First-principles data

1. MoSrPO2 in P4/mmm, no. 123, under 8 GPa: optB86b-vdW+U DOS within ~0.2 eV of EF 0.299 states/eV per atom
2. TiNi4Al5 in P4/mmm: vdW-DF-C09 DOS within ~0.2 eV of EF 0.497 states/eV per atom